Computed values

We ran hybrid DFT (HSE06) on N on O's site next to a vacancy of O in HfO2 (space group Pca21) (charge 0, spin 1/2, on the O site with 3 Hf at a mean 2.10 Å and the O site with 4 Hf at a mean 2.18 Å, about C1 symmetry) (remark: the electron may be partly the host's own) and found that its spin population summed over all Hf atoms is 0.63 electrons, its spin population summed over all N atoms is 0.06 electrons and its spin population summed over all O atoms is 0.31 electrons.